Computed values

Calculations on a two-dimensional crystal of BiSb3Se4Te2 (space group Cm, no. 8) (number of layers: 3) with HSE06+D3 (remark: doubtful: the cell may not be fully relaxed) yield a calculated direct gap Eg,dir of 1.059 eV.

When FePd3 (Pm-3m) is measured, the ordered moment is 3 μB (Cu3Au (L1_2) type, ordered, for Fe, extrapolated to 0 K, neutron diffraction and magnetization). With HSE06, we obtain for L12 FePd3 a density of electronic states g(E) within roughly 0.4 eV on either side of the Fermi level of 0.400 states/eV per atom, a DOS spin polarization near EF of -30.03 % and a largest atomic spin magnetic moment of 3.847 μ_B.

With PBEsol, we obtain for B(i)^0 in TaNiP (space group Pnma, no. 62) (24 atoms per supercell, pure elements as reference) an energy of formation of 3.22 eV.

Calculations on V(Pb)^0 in La2PbSnO6 (space group R3, no. 146) (40 atoms per supercell, pure elements as reference) with r2SCAN yield an energy of formation of 2.55 eV.

With LDA, we obtain for YNi4Sn6(001) (space group I-42m, no. 121) (d_slab = 9.3 Å) (remark: doubtful: it includes the strain energy of another functional's geometry) a surface energy per unit area of 1.01 J/m^2.

With HSE06, we obtain for Cs2OsCl6 (space group Fm-3m) a net spin moment of 0.22 μ_B/atom.

Calculations on V(Mn)^0 in Li2MnZrSe4 (space group P2/m, no. 10) (32 atoms/cell) with r2SCAN (remark: not the ground state) yield a density of electronic states g(E) within roughly 0.4 eV on either side of the Fermi level of 0.155 states/eV per atom, a DOS spin polarization near EF of 95.42 %, a total spin magnetic moment of the cell of 13 μ_B and a largest atomic spin magnetic moment of 4.268 μ_B.

With r2SCAN, we obtain for V(F)^0 (next to 1 Cl and 5 Cs) in Cs2BrClF2 (space group I4mm, no. 107) (30 atoms per supercell, pure elements as reference) an energy of formation of 2.64 eV.

With TM, we obtain for Sc2HfRu3 (space group P-3m1, no. 164) a density of electronic states g(E) within roughly 0.4 eV on either side of the Fermi level of 0.681 states/eV per atom.

With BEEF-vdW, we obtain for Sb(Ni) (site 1 of 2) in Ni3GeS4 (space group I-42m, no. 121) (substituted fraction x = 1/12) (remark: doubtful: it includes the strain energy of another functional's geometry) an energy of substitution of 1.78 eV.

Calculations on Mo4CP (space group I422) with HSE06 yield a cell volume per atom of 12.7 Å³ per atom.

With PBEsol, we obtain for Sr2Ag (space group C2/m) an incompressibility of 19 GPa.

Calculations on the (0001) surface of Ta5Mo2 (space group R-3m) (13.0 Å film) with HSE06 (remark: doubtful: it includes the strain energy of another functional's geometry) yield a surface energy per unit area of 3.61 J/m^2.

In experiments on CuInSe2 (I-42d), the band gap is 1.02 eV (chalcopyrite, approximate). Calculations on chalcopyrite copper indium diselenide (space group I-42d, no. 122) with HSE06 yield a calculated maximum bandgap in the neighbourhood of the Fermi energy of 0.865 eV and a calculated energy gap between occupied and unoccupied states of 0.865 eV.

Calculations on the (010) surface of AlSb (aluminum antimonide) (space group Cm, no. 8) (d_slab = 8.0 Å) with r2SCAN (remark: doubtful: it includes the strain energy of another functional's geometry) yield a surface energy per unit area of 0.11 J/m^2.

With SOGGA11, we obtain for Co(Sb)^0 in CoNiInSb (space group Pmma, no. 51) (32 atoms per supercell, pure elements as reference) (remark: doubtful: it includes the strain energy of another functional's geometry) an energy of formation of 2.13 eV.

Calculations on KNiCl3 (potassium nickel trichloride) (space group C2/m, no. 12) with PBEsol+SOC yield a net spin moment of 0.40 μ_B/atom.

Calculations on Rb2Cu2ZrS4 (space group C2/m, no. 12) with r2SCAN yield a shortest interatomic contact of 2.301 Å.

Calculations on Y8Al(101) (space group I4/mmm, no. 139) (d_slab = 8.7 Å) with LDA yield a calculated Eg of 0.00 eV.

Calculations on CeCo4B4-type YRh4B4 with PBEsol yield a density of electronic states g(E) within roughly 0.4 eV on either side of the Fermi level of 0.415 states/eV per atom.

Calculations on Au6Ag5Sn(010) (space group C2/m, no. 12) (d_slab = 13.1 Å) with HSE12s (remark: doubtful: it includes the strain energy of another functional's geometry) yield a surface energy per unit area of 0.89 J/m^2.

With vdW-DF-C09, we obtain for RuO2 (space group C2/m) a density of electronic states g(E) within roughly 0.2 eV on either side of the Fermi level of 0.559 states/eV per atom.

Calculations on the (001) surface of EuI2 (europium(II) iodide) (space group P2_1/c, no. 14) (d_slab = 7.7 Å) with PBEsol yield a surface energy per unit area of 0.27 J/m^2.

Calculations on La2Pd3Ge5 (space group C2/c, no. 15) with PBEsol yield a density of electronic states g(E) within roughly 0.4 eV on either side of the Fermi level of 0.342 states/eV per atom.

With vdW-DF2, we obtain for ScAuSnS2Se(010) (space group Cmcm, no. 63) (d_slab = 21.0 Å) a conduction band minimum below the vacuum level of 4.26 eV.

Calculations on the (101) surface of W5RuPt4 (space group P4/mmm) (10.8 Å film) with PBEsol yield an E_vac − EF of 4.97 eV.

Calculations on TaNb2WMo4 (space group P2/m, no. 10) with PBEsol yield a calculated Eg of 0.00 eV.

With MVS, we obtain for Lu(Nb) in A15 triniobium aluminide (space group Pm-3n, no. 223) (16.7% Lu doping) a density of electronic states g(E) within roughly 0.4 eV on either side of the Fermi level of 1.101 states/eV per atom.

Calculations on Ni(i)^0 in LaNiBi (space group F-43m, no. 216) (24 atoms per supercell, pure elements as reference) with PBEsol yield an energy of formation of 1.39 eV.

Calculations on the (010) surface of Ca3Cu2O5 (space group Immm) (3.8 Å film) with r2SCAN+D4 yield a conduction band minimum below the vacuum level of 4.07 eV.

With r2SCAN, we obtain for N(i)^0 in TaFePt14 (space group P4/mmm, no. 123) (32 atoms/cell) a density of electronic states g(E) within roughly 0.4 eV on either side of the Fermi level of 0.884 states/eV per atom, a DOS spin polarization near EF of -3.56 %, a total spin magnetic moment of the cell of 10.24 μ_B and a largest atomic spin magnetic moment of 3.593 μ_B.

Calculations on Ga(Zn) in Mg5ZnO6 (space group P4/mmm, no. 123) (substituted fraction x = 1/4) with HSE06 yield a calculated maximum bandgap in the neighbourhood of the Fermi energy of 3.866 eV and a calculated energy gap between occupied and unoccupied states of 0.000 eV.